DFT results

1. aqueous [Ce(NO3)(OH)(H2O)6]²⁺ ion, distorted capped square antiprismatic, singlet, ligand bound by 2 O; ligand, in any protonation state: nitrate: ωB97M-V/SMD//B3LYP-D4 with no outer waters min. WBO(Ce–O_L) 0.34, maximal Wiberg bond index from Ce to a ligand O atom 0.35, Wiberg bond index (WBI) between Ce and the hydroxo ligand 1.40, lowest Ce–O(H2O) WBI 0.34, max Wiberg BO for Ce–aqua bonds 0.39